When RhCu7Be8 in Pm-3m is calculated with r²SCAN, the phonon-limited resistivity at 300 K along the most conductive direction (r2SCAN) is 9.78 μΩ-cm, the resistivity anisotropy ρ_max/ρ_min (r2SCAN) is 1, the phonon-limited resistivity at 77 K from the Ziman formula (r2SCAN) is 1.17 μΩ-cm, the temperature coefficient of resistivity (TCR) due to electron-phonon scattering at 300 K is 0.412 % per K, the r2SCAN Drude scattering time τ at 300 K is 9.2 fs and the plasma energy ħω_p (r2SCAN) is 7.36 eV. We ran r²SCAN on fluorite-type Al₂Pt in Fm3̄m and found that its phonon-limited resistivity at 300 K along the most conductive direction (r2SCAN) is 6.92 μΩ-cm, its resistivity anisotropy ρ_max/ρ_min (r2SCAN) is 1, its electron-phonon resistivity at 77 K in the Ziman approximation is 1.00 μΩ-cm, its phonon-limited (1/ρ)(dρ/dT) at T = 300 K from r2SCAN is 0.38 % per K, its r2SCAN Drude scattering time τ at 300 K is 10.6 fs and its plasma energy ħω_p (r2SCAN) is 8.17 eV. When ScThB₄ in P6/mmm is calculated with r²SCAN, the phonon-limited resistivity at 300 K along the most conductive direction (r2SCAN) is 13.24 μΩ-cm, the resistivity anisotropy ρ_max/ρ_min (r2SCAN) is 1.23, the phonon-limited resistivity at 77 K from the Ziman formula (r2SCAN) is 1.09 μΩ-cm, the phonon-limited (1/ρ)(dρ/dT) at T = 300 K from r2SCAN is 0.49 % per K, the r2SCAN Drude scattering time τ at 300 K is 20.6 fs and the plasma energy ħω_p (r2SCAN) is 4.10 eV. We ran r²SCAN on Ga₃Zr in I4/mmm and found that its phonon-limited resistivity at 300 K along the most conductive direction (r2SCAN) is 13.50 μΩ-cm, its resistivity anisotropy ρ_max/ρ_min (r2SCAN) is 1.07, its phonon-limited resistivity at 77 K from the Ziman formula (r2SCAN) is 2.28 μΩ-cm, its phonon-limited (1/ρ)(dρ/dT) at T = 300 K from r2SCAN is 0.358 % per K, its r2SCAN Drude scattering time τ at 300 K is 12.9 fs and its plasma energy ħω_p (r2SCAN) is 5.25 eV. We ran r²SCAN on LaThP2 in P4/mmm and found that its phonon-limited resistivity at 300 K along the most conductive direction (r2SCAN) is 16.30 μΩ-cm, its resistivity anisotropy ρ_max/ρ_min (r2SCAN) is 1.01, its phonon-limited resistivity at 77 K from the Ziman formula (r2SCAN) is 2.35 μΩ-cm, its phonon-limited (1/ρ)(dρ/dT) at T = 300 K from r2SCAN is 0.37 % per K, its r2SCAN Drude scattering time τ at 300 K is 15.9 fs and its plasma energy ħω_p (r2SCAN) is 4.34 eV. We ran r²SCAN on Ag₂PdMg₂Ca in P3̄m1 and found that its phonon-limited resistivity at 300 K along the most conductive direction (r2SCAN) is 13.51 μΩ-cm, its resistivity anisotropy ρ_max/ρ_min (r2SCAN) is 1.12, its phonon-limited resistivity at 77 K from the Ziman formula (r2SCAN) is 3.14 μΩ-cm, its phonon-limited (1/ρ)(dρ/dT) at T = 300 K from r2SCAN is 0.342 % per K, its r2SCAN Drude scattering time τ at 300 K is 7.8 fs and its plasma energy ħω_p (r2SCAN) is 6.68 eV. When CsCl-type ThTe is calculated with r²SCAN, the phonon-limited resistivity at 300 K along the most conductive direction (r2SCAN) is 8.54 μΩ-cm, the resistivity anisotropy ρ_max/ρ_min (r2SCAN) is 1, the phonon-limited resistivity at 77 K from the Ziman formula (r2SCAN) is 1.68 μΩ-cm, the phonon-limited (1/ρ)(dρ/dT) at T = 300 K from r2SCAN is 0.35 % per K, the r2SCAN Drude scattering time τ at 300 K is 30.9 fs and the plasma energy ħω_p (r2SCAN) is 4.31 eV. We ran r²SCAN on CuLaSi in P6̄m2 and found that its phonon-limited resistivity at 300 K along the most conductive direction (r2SCAN) is 49.04 μΩ-cm, its resistivity anisotropy ρ_max/ρ_min (r2SCAN) is 3.1, its phonon-limited resistivity at 77 K from the Ziman formula (r2SCAN) is 10.48 μΩ-cm, its phonon-limited (1/ρ)(dρ/dT) at T = 300 K from r2SCAN is 0.361 % per K, its r2SCAN Drude scattering time τ at 300 K is 11.2 fs and its plasma energy ħω_p (r2SCAN) is 2.63 eV. When NbMgB₄ in P6/mmm is calculated with r²SCAN, the phonon-limited resistivity at 300 K along the most conductive direction (r2SCAN) is 13.92 μΩ-cm, the resistivity anisotropy ρ_max/ρ_min (r2SCAN) is 1.61, the phonon-limited resistivity at 77 K from the Ziman formula (r2SCAN) is 0.86 μΩ-cm, the temperature coefficient of resistivity (TCR) due to electron-phonon scattering at 300 K is 0.512 % per K, the r2SCAN Drude scattering time τ at 300 K is 10.0 fs and the plasma energy ħω_p (r2SCAN) is 5.54 eV. When SnRh₂Mg in Fm3̄m is calculated with r²SCAN, the phonon-limited resistivity at 300 K along the most conductive direction (r2SCAN) is 7.19 μΩ-cm, the resistivity anisotropy ρ_max/ρ_min (r2SCAN) is 1, the phonon-limited resistivity at 77 K from the Ziman formula (r2SCAN) is 1.13 μΩ-cm, the phonon-limited (1/ρ)(dρ/dT) at T = 300 K from r2SCAN is 0.36 % per K, the r2SCAN Drude scattering time τ at 300 K is 30.9 fs and the plasma energy ħω_p (r2SCAN) is 4.70 eV. When HfCuSiAs in P4/nmm is calculated with r²SCAN, the phonon-limited resistivity at 300 K along the most conductive direction (r2SCAN) is 12.17 μΩ-cm, the resistivity anisotropy ρ_max/ρ_min (r2SCAN) is 4.2, the phonon-limited resistivity at 77 K from the Ziman formula (r2SCAN) is 1.74 μΩ-cm, the phonon-limited (1/ρ)(dρ/dT) at T = 300 K from r2SCAN is 0.40 % per K, the r2SCAN Drude scattering time τ at 300 K is 23.7 fs and the plasma energy ħω_p (r2SCAN) is 3.55 eV. We ran r²SCAN on AlBeTi₂B in Amm2 and found that its phonon-limited resistivity at 300 K along the most conductive direction (r2SCAN) is 15.71 μΩ-cm, its resistivity anisotropy ρ_max/ρ_min (r2SCAN) is 2.22, its phonon-limited resistivity at 77 K from the Ziman formula (r2SCAN) is 1.57 μΩ-cm, its temperature coefficient of resistivity (TCR) due to electron-phonon scattering at 300 K is 0.45 % per K, its r2SCAN Drude scattering time τ at 300 K is 19.8 fs and its plasma energy ħω_p (r2SCAN) is 3.40 eV.